Calculated properties

In2Ge2ScGaTe6 (C2) / DFT (r2SCAN) / formation energy: -0.41 eV/atom
cesium tin bromide CsSnBr3 (I4/mcm, #140) / rSCAN (remark: doubtful: it includes the strain energy of another functional's geometry) / formation energy: -1.45 eV/atom
AuSi (Immm) / MS-PBEl / formation energy: 0.06 eV/atom
Lu3SeP2 (Immm, #71) / hybrid DFT (HSE06) / formation energy: -1.86 eV/atom
titanium niobium tungsten phosphide TiNb2WP4 (Pmm2, #25) / DFT (r2SCAN) / formation energy: -0.96 eV/atom
Ti2IrNiCu2Al2 (P-4m2, #115) / PET-OMat-S (machine-learned potential) / formation energy: -0.57 eV/atom
Cd4SSe2Te (P-4m2) / GAM / formation energy: -0.49 eV/atom
gadolinium carbide Gd3C (Immm, #71) / DFT-PBEsol / formation energy: -0.16 eV/atom
HfV3CN2 (Imm2) / DFT (r2SCAN) (remark: doubtful: two programs disagree under PBEsol) / formation energy: -0.99 eV/atom
lanthanum aluminum germanide La2Al3Ge (Pmm2, #25) / OFR2 / formation energy: -0.66 eV/atom
barium platinum oxide Ba2PtO4 (Pbam, #55) / vdW-DF-cx / formation energy: -2.09 eV/atom
TaSn3S5Se3 (Pm, #6) / BEEF-vdW (remark: doubtful: it relaxed to a cell whose proportions differ from the given one's by over 8%) / formation energy: -0.52 eV/atom